ωB97M-V//ωB97X-D3(BJ) run on gaseous NbCl5(NHMe2), name: pentachloro(dimethylamine)niobium finished: Cl 3p AO contribution to the ionized MO (vertical ionization) = 100 %, √⟨r²⟩ of the orbital emptied upon vertical ionization = 2.4 angstrom